Compound & Space group & Method & Electron density-of-states effective mass [m_e] & 300 K effective density of conduction-band states N_C [cm^-3] & Energy of the next conduction band above the lowest one [eV] & Hole eff. mass [m_e] & Hole DOS effective mass [m_e] & Hole effective density of states (Nv) at 300 K [cm^-3] \\
\hline
Bi₂O₂S & Pnnm & r2SCAN & 0.24 & 2.9e+18 & 0.58 & 1.0 & 3.0 & 1.3e+20 \\